First-principles data

Calculations on CH6ClN2NaO2 (space group Pmn2_1) with r²SCAN+rVV10 yield a mean Na Bader volume of 8.5 Å^3, a mean C Bader volume of 4.2 Å^3, a mean O Bader volume of 18.6 Å^3, a mean N Bader volume of 17.9 Å^3, a mean H Bader volume of 2.9 Å^3 and a mean Cl Bader volume of 34.4 Å^3.
Calculations on sodium calcium plutonium fluoride (NaCaPuF6) (space group P3) with r²SCAN+U yield a mean Na Bader volume of 8.5 Å^3, a mean Ca Bader volume of 11.2 Å^3, a mean Pu Bader volume of 16.5 Å^3 and a mean F Bader volume of 13.4 Å^3.
With DFT (r2SCAN), we obtain for PdTeSe (space group Pmn2_1) a mean Pd Bader volume of 18.3 Å^3, a mean Te Bader volume of 27.1 Å^3 and a mean Se Bader volume of 24.7 Å^3.
Calculations on the Ti-Nb-Mo compound TiNbMo6 (space group Amm2) with DFT (r2SCAN) yield a mean Ti Bader volume of 10.0 Å^3, a mean Nb Bader volume of 14.6 Å^3 and a mean Mo Bader volume of 17.1 Å^3.
With r²SCAN+rVV10, we obtain for rubidium samarium telluride (RbSmTe2) (space group R-3m) a mean Rb Bader volume of 29.7 Å^3, a mean Sm Bader volume of 20.3 Å^3 and a mean Te Bader volume of 50.9 Å^3.
Calculations on iron fluoride (FeF2) (space group Pbca) with r²SCAN+U yield a mean Fe Bader volume of 9.7 Å^3 and a mean F Bader volume of 12.1 Å^3.
With DFT (r2SCAN), we obtain for the La-Rh-Ag-Ga compound La2RhAgGa (space group P2_1/m) a mean La Bader volume of 24.6 Å^3, a mean Rh Bader volume of 24.6 Å^3, a mean Ag Bader volume of 29.3 Å^3 and a mean Ga Bader volume of 20.0 Å^3.
With DFT (r2SCAN), we obtain for strontium zinc fluoride (Sr4Zn6F19) (space group I23) a mean Sr Bader volume of 16.5 Å^3, a mean Zn Bader volume of 9.1 Å^3 and a mean F Bader volume of 13.5 Å^3.
Calculations on Rb2UTaS6 (space group R-3m) with r²SCAN+rVV10 yield a mean Rb Bader volume of 27.6 Å^3, a mean U Bader volume of 18.1 Å^3, a mean Ta Bader volume of 11.8 Å^3 and a mean S Bader volume of 30.4 Å^3.
With DFT (r2SCAN), we obtain for the Cr-Al compound CrAl3 (space group I4/mmm) a mean Cr Bader volume of 15.4 Å^3 and a mean Al Bader volume of 14.4 Å^3.
With r²SCAN+U, we obtain for barium zinc vanadium fluoride (BaZnVF7) (space group P2_1/c) a mean Ba Bader volume of 23.4 Å^3, a mean Zn Bader volume of 8.6 Å^3, a mean V Bader volume of 7.7 Å^3 and a mean F Bader volume of 13.2 Å^3.
Calculations on potassium gold telluride (KAuTe) (space group Pmma) with r²SCAN+rVV10 yield a mean K Bader volume of 22.3 Å^3, a mean Au Bader volume of 31.3 Å^3 and a mean Te Bader volume of 44.9 Å^3.
With DFT (r2SCAN), we obtain for lanthanum titanium tantalum nitride (La2TiTaN5) (space group Cmc2_1) a mean La Bader volume of 17.9 Å^3, a mean Ti Bader volume of 8.1 Å^3, a mean Ta Bader volume of 10.5 Å^3 and a mean N Bader volume of 13.9 Å^3.
With r²SCAN+U, we obtain for Cu2Ge(PO4)2(OH)2·4H2O (space group P2_1/c) a mean Cu Bader volume of 9.5 Å^3, a mean Ge Bader volume of 5.9 Å^3, a mean H Bader volume of 2.0 Å^3, a mean P Bader volume of 2.8 Å^3 and a mean O Bader volume of 15.2 Å^3.
Calculations on PbCdO3 (space group Pnma) with DFT (r2SCAN) yield a mean Pb Bader volume of 13.6 Å^3, a mean Cd Bader volume of 14.6 Å^3 and a mean O Bader volume of 12.9 Å^3.
With DFT (r2SCAN), we obtain for the Mg-Mn-Pt compound MgMnPt2 (space group I4/mmm) a mean Mg Bader volume of 5.0 Å^3, a mean Mn Bader volume of 10.9 Å^3 and a mean Pt Bader volume of 22.3 Å^3.
Calculations on the Pr-Pt-In compound Pr12Pt7In (space group I4/mcm) with DFT (r2SCAN) yield a mean Pr Bader volume of 23.0 Å^3, a mean Pt Bader volume of 32.4 Å^3 and a mean In Bader volume of 41.7 Å^3.
Calculations on K3NbBr2Cl6 (space group C2/m) with r²SCAN+rVV10 yield a mean K Bader volume of 22.6 Å^3, a mean Nb Bader volume of 10.7 Å^3, a mean Br Bader volume of 50.3 Å^3 and a mean Cl Bader volume of 30.9 Å^3.
Calculations on Lu3O2F5 (space group Pnma) with DFT (r2SCAN) yield a mean Lu Bader volume of 11.4 Å^3, a mean O Bader volume of 12.7 Å^3 and a mean F Bader volume of 12.5 Å^3.
Calculations on SnSbBS4 (space group P2_1) with r²SCAN+rVV10 yield a mean Sn Bader volume of 24.5 Å^3, a mean Sb Bader volume of 24.1 Å^3, a mean B Bader volume of 3.9 Å^3 and a mean S Bader volume of 27.8 Å^3.
With DFT (r2SCAN), we obtain for rhodium platinum antimonide (RhPtSb) (space group F-43m) a mean Rh Bader volume of 18.3 Å^3, a mean Pt Bader volume of 21.7 Å^3 and a mean Sb Bader volume of 16.0 Å^3.
With DFT (r2SCAN), we obtain for CaMg2Al2 (space group I4/mmm) a mean Ca Bader volume of 16.2 Å^3, a mean Mg Bader volume of 9.0 Å^3 and a mean Al Bader volume of 43.2 Å^3.
Calculations on the Mg-Ni-Ir compound MgNi14Ir (space group Amm2) with DFT (r2SCAN) yield a mean Mg Bader volume of 4.5 Å^3, a mean Ni Bader volume of 11.1 Å^3 and a mean Ir Bader volume of 17.5 Å^3.
Calculations on copper cobalt fluoride (CuCoF4) (space group I4/mcm) with r²SCAN+U yield a mean Cu Bader volume of 9.2 Å^3, a mean Co Bader volume of 9.2 Å^3 and a mean F Bader volume of 11.2 Å^3.